GaAl7N8 in Cm, interstitial Ar, an ordered alloy by r2SCAN with HSE06 band edges (remark: the carriers may be the host's own; a lower state may be missing; an unsure finite-size correction; a charge may not be stable; the host's gap may be too narrow) -> transition level above valence band (+2/+1) 1.02 eV, transition level below conduction band (+2/+1) 4.20 eV
bilayer of MoSiGeN4 (N-Ge-N-Mo-N-Si-N from the bottom) on MoSi2N4 sliding from AbBcBbA BaAcAaB to AbBcBbA CbBaBbC stacking, stacking listed bottom to top, anions in uppercase, layers strained to a common in-plane lattice constant by optB86b-vdW (remark: not checked against measurements; this method probably binds layers somewhat too strongly) -> interlayer binding energy (in AbBcBbA BaAcAaB stacking) 28.35 meV/Å², sliding barrier (out of AbBcBbA BaAcAaB stacking) 35.75 meV per unit cell, sliding barrier per area (out of AbBcBbA BaAcAaB stacking) 4.819 meV/Å², sliding barrier (out of AbBcBbA CbBaBbC stacking) 1.09 meV per unit cell
MoS₂, knocked-on sulfur atom, 2H, 3-fold Mo-coordinated PKA, 150 atoms, T = 0 K, r2SCAN+rVV10 lattice constants, PKA direction [0.8 -1 0.2 -0.14] at 60° to a bond, impact parameter 1.4 Å on the S atom 2.8 Å ahead, one run, E_PKA = 13.1 eV by DFT (r2SCAN) (remark: not checked against measurements) -> energy stored in the relaxed damage 6.00 eV
N vacancy near the SiO₂/GaN interface, polar faces of GaN, depth 3.9 Å in the GaN, Ga-polar (0001) face against SiO₂, interface 1 by hybrid DFT (HSE06) (remark: one site in one model; a metastable level; this method missed its lab check) -> transition level above valence band of GaN (+3/+2) 0.57 eV, transition level above valence band of GaN (+2/+1) 0.47 eV
near-interface nitrogen vacancy in a-Al₂O₃/a-Si₃N₄, a-Si₃N₄ side, 1.8 Å from interface 2, site with 3 Si nearest neighbors by DFT (r2SCAN) (remark: one site in one model; shallow levels aren't counted) -> stable charge with the Fermi level at the VBM of amorphous Si3N4 3 e, stable charge with the Fermi level at the CBM of amorphous Si3N4 -1 e
MgZn7Se8 in F-43m, Ti on Zn's site, an ordered alloy, on the 4b site with 4 Se neighbours at a mean 2.47 Å by DD-RSH-CAM (remark: this method missed its lab check on levels) -> emission width at 300 K (hole capture at charge 0) 0.33 eV
amorphous In-Ga-Zn-O (In:Ga:Zn = 5:1:6), In atom (bonded to 5 O at 2.09 to 2.27 Å), defect-free, melt-quenched sample 7 by LAK on r2SCAN geometries (remark: such values missed their lab check, which had only other elements; a learned potential made the glass) -> quadrupole coupling C_Q of ¹¹⁵In -172 MHz
OsAl in Pm3̄m, #221, iron dopant on an aluminum site by RPBE on r2SCAN geometries (remark: not checked against measurements) -> solution energy (against bulk Fe and bulk Al) 0.88 eV
SiH3N(CH3)2 adsorbed on Si-terminated TaSi2(10-12) precovered with 3.9 N(CH3)2 per nm², 1.53 nm² cell by r2SCAN+rVV10//rev-vdW-DF2 (remark: the same calculation in rev-vdW-DF2 missed its lab check on clean surfaces; an adsorbed state may be short-lived; it may split as it lands) -> adsorption energy (negative if bound) -0.41 eV
β-Si3N4(0001) with 6.0 NH2 and 6.0 NH per nm², those unreacted N-H bonds that were held in place (16 per cell) around the step N-HfCl3* + NH3 → N-HfCl2(NH2)* + HCl (earlier: HfCl4 binds at N-H and loses Cl as HCl), 1.5 nm² cell by finite-field PBEsol (remark: not checked against measurements; the product may have lower forms; each bond is taken as a local mode) -> summed infrared intensity of their stretches (after the step, field normal to the surface) 111 km/mol
CH2CH adsorbed on Al/Cu-terminated η2-CuAl(001) (axes b < c < a) by r2SCAN+rVV10//rev-vdW-DF2 (remark: the same calculation in rev-vdW-DF2 missed its lab check) -> formation energy (against CH4(g) and H2(g)) 2.44 eV
a-GeSe, reaction Ge-Ge + HCl → Ge-Cl + H-Ge of one molecule with one Ge-Ge bond, at the bond with the most stable TS found by PBE0-D3(BJ) on r2SCAN+rVV10 geometries (remark: barely checked against measurements; a learned potential made the glass; probably about 0.2 eV too low, to judge by coupled cluster on molecules; the molecule may have easier ways to react; the attacked bond doesn't fully break) -> activation barrier (from the molecule's lowest state beside the bond) 0.79 eV
2H-WSe₂:Cl (P63/mmc, [Cl] = 5.0×10²⁰ cm⁻³, 1.56% of Se sites), periodically doped bulk layered solid, neutral dopants, cell held at the pristine r2SCAN+rVV10 size and shape, no spin-orbit interaction by LAK on r2SCAN+rVV10 geometries (remark: not checked against measurements) -> share of the conduction band edge on Cl 1.9 %, spin splitting of the conduction band edge (minority minus majority) 0.029 eV
wurtzite AlN in P6₃mc, #186, scandium–vacancy complex (Sc_Al–V_Al), charge -1, spin 1, about Cs symmetry, nucleus: Al with 4 N at 1.87 to 1.89 Å, 1.87 Å from the atom with the most spin, mean of 2 alike by hybrid DFT (HSE06) (remark: the isotropic part lacks core polarization) -> principal ²⁷Al hyperfine value (smallest in size) -13.5 MHz, principal ²⁷Al hyperfine value (middle in size) -15.0 MHz, principal ²⁷Al hyperfine value (largest in size) -15.2 MHz
Cu at the coincidence boundary between Rh (111) and Ti (0001), in place of the most compressed Rh, solute density 1 per 1.00 nm², commensurate at 16:13 surface cells, rotated through 13.9°, Ti lattice strained by 1.6% and 1.6% by DFT (r2SCAN) (remark: not checked against measurements; an idealized interface, with no sites tried inside the Ti; a lower structure may exist) -> segregation energy from a substitutional site in bulk Rh (negative if bound) -0.23 eV
surface reaction SiH₂Cl₂_ad → SiH₂Cl_ad + Cl_ad on Si-terminated Mo₃Si(110) in the presence of 5.9 coadsorbed I per nm², supercell area of 1.35 nm² by rev-vdW-DF2 (remark: this method missed its lab check on clean surfaces' barriers; the saddle has no imaginary mode on a rigid slab; the layer rearranges into a higher form than its reference, and a lower one may exist; any barrier to entering the layer is left out; DFT didn't follow the whole path) -> energy of the transition state relative to the gas-phase reactant 1.59 eV